{"formula": "Cu₂NiO₃", "sg": "Pmmn, #59", "case": "(001) slab", "xc": "r2SCAN", "adsorption energy of H by r2SCAN [eV]": -0.22}